First-principles data

Zr2SnC MAX phase (space group P63/mmc)
functional: r2SCANh
elastic constant C33: 243 GPa
elastic constant C44: 99.2 GPa
elastic constant C66: 85.7 GPa